## Ni2SiY [No. 62], neutral Va_Y, yttrium chemical potential at its upper limit
DFT (r2SCAN) results
formation energy E_f: 3.43 eV

## UO2Cl2 [Pnma], interstitial H
r2SCAN with HSE06 band edges results
300 K emission peak width (FWHM) for capture of a CBM electron by the +1 charge state: 0.47 eV

## Mg4Pt3Au [P4/mmm], (100) surface, ending in half a plane of Mg over Pt3Au
DFT (r2SCAN) results
out-of-plane displacement of outer magnesium atoms (positive away from the slab centre): -0.07 Å

## InVO4 [Cmcm], self-trapped electron
DFT (r2SCAN) results
stabilisation energy of the self-trapped state: 0.50 eV
level depth from the CBM (E_CBM − E): 1.41 eV
lattice deformation energy: 0.91 eV
activation energy for hopping: 0.28 eV

## kesterite Cu2MgSe4Sn, Al_Mg, in the growth limit that most favours this defect
r2SCAN with HSE06 band edges results
defect formation energy of the +1 charge state for EF at the valence band edge: -0.38 eV
defect formation energy of the 0 charge state for EF at the valence band edge: 0.58 eV

## AsInSe3 [No. 36], Sn_As
r2SCAN+rVV10 with HSE06 band edges results
remark: further charges may be stable
ε(+1/−1) − Ev: 0.67 eV
Ec − ε(+1/−1): 0.55 eV

## Te4Zr5 [No. 87], dilute limit of Fe doping
DFT (r2SCAN) results
remark: it replaces Zr
dissolution energy at saturation: 1.16 eV
volume change of the host lattice: -8.0 Å³ per solute atom
impurity moment μ_imp: 2.8 μB

## Ba3InP3 [Pnma], (101) surface, ending in Ba (out of Ba2P) over BaP (out of Ba2P) and P, from the bulk band edges
hybrid DFT (HSE06) results
CBM depth below vacuum: 1.44 eV

## GaV7 [No. 139], (1 0 1)-oriented surface, top layer V, then V, V, V, V, V and V
DFT (r2SCAN) results
E_vac − EF: 3.91 eV

## BaN2Zr [No. 129], N_i, in the growth limit that most favours this defect
r2SCAN with HSE06 band edges results
defect formation energy E^f for a mid-gap Fermi level: 2.45 eV

## CrGe [No. 198], (1 1 1)-oriented surface, top layer Ge, then 3 Cr
DFT (r2SCAN) results
E_vac − EF: 4.45 eV

## CdMg2Te5Zn2 [No. 119], (1110)-oriented surface, top layer CdMg2Te5Zn2, then CdMg2Te5Zn2, from the bulk band edges
hybrid DFT (HSE06) results
CBM depth below vacuum: 3.52 eV

## c-BN, C_B–C_B
DFT (r2SCAN) results
remark: some electrons of C_B–C_B(-4) may be the host's own; C_B–C_B(-4) may not be converged
metastable ε(−3/−4) − Ev: 4.53 eV

## C5H3ClCuN2O2 [No. 7]
hybrid DFT (HSE06) results
calculated monolayer band gap: 3.40 eV

## SrAgAs [P63/mmc], (0001) surface, ending in half a plane of Sr over AgAs, from the bulk band edges
hybrid DFT (HSE06) results
remark: The ionisation energy lies outside the usual range, so it may be wrong
CBM depth below vacuum: 0.91 eV

## Bi2CaO4 [No. 12], Sn_Bi
hybrid DFT (HSE06) results
ε(+1/−1) − Ev: 2.06 eV
Ec − ε(+1/−1): 0.86 eV

## C18H12F4MnN2O6 [No. 2], (1 0 -1)-oriented surface, top layer H (out of CH), then HO2F (out of CH2O2F), F (out of CNF), C and 2 C, from the bulk band edges
r2SCAN+rVV10 results
ionization energy: 5.21 eV

## Cd3HgTe4 [No. 215], Va_Hg, in the growth limit that most favours this defect
r2SCAN+rVV10 with HSE06 band edges results
remark: further charges may be stable
defect formation energy E^f for a mid-gap Fermi level: 1.23 eV

## BF6In3 [No. 63]
r2SCAN+rVV10 results
monolayer electron affinity χ: 3.54 eV
layer height h from lowest to highest nucleus: 5.83 Å
bulk layer spacing d: 7.70 Å
shortest interlayer contact: 3.13 Å

## Ag2In2Se3Te [No. 5], (0 0 1)-oriented surface, top layer Ag, then Te, from the bulk band edges
r2SCAN+rVV10 results
CBM depth below vacuum: 4.92 eV

## CdCu2Se3SiTe [No. 8], Tb_Cd
hybrid DFT (HSE06) results
remark: 4f levels left out
ε(+1/0) − Ev: 1.36 eV
Ec − ε(+1/0): 0.01 eV

## TiFeRuSi [F-43m], Ga on Si's site
hybrid DFT (HSE06) results
ε(0/−1) − Ev: 0.00 eV
Ec − ε(0/−1): 1.37 eV

## F5LiTi [No. 15], F_i
DD-RSH-CAM results
ε(+1/0) − Ev: 4.60 eV
Ec − ε(+1/0): 6.21 eV
ε(0/−1) − Ev: 4.74 eV
Ec − ε(0/−1): 6.06 eV

## CoO14S2Te2Y2 [No. 2], (0 0 1)-oriented surface, top layer half a plane of Co, then O
r2SCAN+U results
energy of the lowest unoccupied surface state below the CBM: 0.97 eV
directionally averaged tensile surface stress: -0.1 N/m